Calculated properties

At the r2SCAN+rVV10 level, TbTe (Fm-3m) shows a density of 8.24 g/cm³, an energy above competing phases of 33 meV/atom and a states at Fermi level of 0.53 per eV per atom.
According to DFT-r2SCAN, BaIrO₃ (barium iridium oxide) (C2/c) has a formation energy of -1.79 eV/atom.
According to r2SCAN+U, Na₄NpO₅ (sodium neptunium oxide) (I4/m) has a shear modulus of 40 GPa and a Young's modulus of 96 GPa.
According to phonons at Γ and the response to a field (r2SCAN+rVV10), MgSb2Te4 (R-3m) (temperature: 300, bands: hse06, carriers: electrons, doping: 19) has a static permittivity, as AMSET was given it of 58.0 and a polar phonon's effective energy of 20 meV.
According to r2SCAN+rVV10, RhTa₅O₁₀F₈ (P-1) has a density of 6.76 g/cm³, an energy above competing phases of 93 meV/atom and a cohesive energy of 6.42 eV/atom.
At the DFT-r2SCAN level, Y₂SbO₄(AsO₄) (P2/c) shows a shear modulus of 57 GPa and a Young's modulus of 152 GPa.
According to Boltzmann equation in r2SCAN, La3Ag3Bi4 (I-43d) (temperature: 300) has a mean lattice thermal conductivity at 300 K by the Boltzmann equation in r2SCAN of 1.45 W/(m K), a lattice thermal conductivity in its worst direction at 300 K by the Boltzmann equation in r2SCAN of 1.45 W/(m K), a ratio of the best direction's lattice thermal conductivity to the worst's at 300 K by the Boltzmann equation in r2SCAN of 1.00, a mean width of the phonons, as a share of their frequency, at 300 K by the Boltzmann equation in r2SCAN of 1.46 % and a share of the lattice thermal conductivity that is tunnelling between modes at 300 K by the Boltzmann equation in r2SCAN of 11.95 %.
At the DFT-r2SCAN level, ZnAlSiN3 (Cm) shows a formation energy of -1.14 eV/atom.
At the DFT-r2SCAN level, Be₁₂BC₅ (P4/mmm) shows a shear modulus of 218 GPa and a Young's modulus of 477 GPa.
At the r2SCAN, from the optical spectrum level, TaVMn₂ intermetallic (Fm-3m) shows a plasma energy of the free electrons of 3.68 eV.
According to DFT-PBEsol, Tc₂OsC (technetium osmium carbide) (P-6m2) has a bulk modulus of 390 GPa.
According to DFT-HSE06, GdYH2O2 (I-42d) has a theoretical least direct gap of 4.97 eV and a theoretical band gap with spin-orbit coupling of 4.77 eV.